crystal & symmetry & system & functional & remark & work function [eV] \\
\hline
MoPI & P63mc & sheet, 3 layers & r2SCAN & doubtful & 3.4 \\
Au₃Pd & - & slab cut parallel to the (111) plane, approx. thickness 9 Å, Cd instead of the outermost Au & LDA & - & 4.8 \\